## Ca2ScPt2 (space group C2/c)
r²SCAN results
CIELAB lightness: 77
a* coordinate in CIELAB color space: 2
yellowness (b*): 16
chroma in the CIE L*a*b* colour space: 16

## YPt3Sb (space group I4mm)
r²SCAN results
CIELAB lightness: 77
a* coordinate in CIELAB color space: -1
yellowness (b*): 0.00
chroma in the CIE L*a*b* colour space: 1

## GaTh5Se4 (space group I4/m)
r2SCAN+rVV10 results
CIELAB lightness: 72
a* coordinate in CIELAB color space: 3
yellowness (b*): 9
chroma in the CIE L*a*b* colour space: 9

## LaSc2Ir2 (space group I4/mmm)
r²SCAN results
CIELAB lightness: 74
a* coordinate in CIELAB color space: -1
yellowness (b*): -6
chroma in the CIE L*a*b* colour space: 6

## SrPt2GeSb (space group P2_1/m)
r²SCAN results
CIELAB lightness: 79
a* coordinate in CIELAB color space: 0.00
yellowness (b*): 13
chroma in the CIE L*a*b* colour space: 13

## AgInBi (space group Immm)
r2SCAN+rVV10 results
CIELAB lightness: 90
a* coordinate in CIELAB color space: -1
yellowness (b*): 3
chroma in the CIE L*a*b* colour space: 3

## IrGa (space group P2_13)
r²SCAN results
CIELAB lightness: 75
a* coordinate in CIELAB color space: -1
yellowness (b*): 6
chroma in the CIE L*a*b* colour space: 6

## Rh4Pt3Sn (space group C2/m)
r²SCAN results
CIELAB lightness: 87
a* coordinate in CIELAB color space: 0.00
yellowness (b*): 5
chroma in the CIE L*a*b* colour space: 5

## Ta2Te3 (space group C2/m)
r2SCAN+rVV10 results
CIELAB lightness: 69
a* coordinate in CIELAB color space: -1
yellowness (b*): 6
chroma in the CIE L*a*b* colour space: 6

## Y2Pt4GaAl3 (space group P-4m2)
r²SCAN results
CIELAB lightness: 80
a* coordinate in CIELAB color space: 0.00
yellowness (b*): 13
chroma in the CIE L*a*b* colour space: 13

## Pd5CuAu6 (space group Immm)
r²SCAN results
CIELAB lightness: 80
a* coordinate in CIELAB color space: 2
yellowness (b*): 4
chroma in the CIE L*a*b* colour space: 5

## Ga3Ge (space group Fm-3m)
r²SCAN results
CIELAB lightness: 97
a* coordinate in CIELAB color space: 0.00
yellowness (b*): 0.00
chroma in the CIE L*a*b* colour space: 0.00

## Cu3Sn (space group P6_3/mmc)
r²SCAN results
CIELAB lightness: 84
a* coordinate in CIELAB color space: -2
yellowness (b*): 1
chroma in the CIE L*a*b* colour space: 3

## cubic ZrPt3
r²SCAN results
CIELAB lightness: 80
a* coordinate in CIELAB color space: 3
yellowness (b*): -3
chroma in the CIE L*a*b* colour space: 4

## In5Ga6Sn (space group C2/m)
r²SCAN results
CIELAB lightness: 96
a* coordinate in CIELAB color space: 0.00
yellowness (b*): 0.00
chroma in the CIE L*a*b* colour space: 0.00

## Y5Cu2Te (space group I4/mcm)
r²SCAN results
CIELAB lightness: 76
a* coordinate in CIELAB color space: -4
yellowness (b*): 9
chroma in the CIE L*a*b* colour space: 10

## Mn2AlO6 (space group P-31m)
r2SCAN+U results
CIELAB lightness: 53
a* coordinate in CIELAB color space: -5
yellowness (b*): -5
chroma in the CIE L*a*b* colour space: 7

## ZrTa4Ir5 (space group P4/mmm)
r²SCAN results
CIELAB lightness: 76
a* coordinate in CIELAB color space: -3
yellowness (b*): -5
chroma in the CIE L*a*b* colour space: 5

## La5RhZn4 (space group P4/mmm)
r²SCAN results
CIELAB lightness: 81
a* coordinate in CIELAB color space: -5
yellowness (b*): 0.00
chroma in the CIE L*a*b* colour space: 5

## Y2WC2 (space group P4_2/mnm)
r²SCAN results
CIELAB lightness: 71
a* coordinate in CIELAB color space: 5
yellowness (b*): 6
chroma in the CIE L*a*b* colour space: 8

## BaMg8Zn4 (space group I4/mmm)
r²SCAN results
CIELAB lightness: 91
a* coordinate in CIELAB color space: 0.00
yellowness (b*): 2
chroma in the CIE L*a*b* colour space: 2

## YNiAl5 (space group P4/mmm)
r²SCAN results
CIELAB lightness: 79
a* coordinate in CIELAB color space: 0.00
yellowness (b*): 0.00
chroma in the CIE L*a*b* colour space: 0.00

## Sr2Pt4InAs3 (space group P-4m2)
r²SCAN results
CIELAB lightness: 75
a* coordinate in CIELAB color space: -2
yellowness (b*): 13
chroma in the CIE L*a*b* colour space: 13

## VCuAl2 (space group P4/mmm)
r²SCAN results
CIELAB lightness: 74
a* coordinate in CIELAB color space: 2
yellowness (b*): -1
chroma in the CIE L*a*b* colour space: 2